Calculated properties

crystal, symmetry, system, method, E_surf [J m⁻²]
NiRb2Te2(010) surface, Immm, 16.3 Å film, PBE, 0.32